## stannite Cu2CdSiTe4 (I-42m), Zn substituting for Cu, 1 in 8
DFT-LDA results
calculated widest DOS gap near the Fermi level EF: 0.239 eV
calculated occupied-unoccupied gap: 0.000 eV

## rhombohedral Ni5 O8 (R-3m, No. 166), substitutional F on the O site (3-fold site), substituted fraction x = 1/16
DFT (PBEsol) results
remark: doubtful
lattice constant a: 5.666 Å
c-axis lattice parameter: 14.00 Å
mean distance between the dopant and its 3 nearest neighbours: 2.014 Å
change in average atomic volume: 0.397 %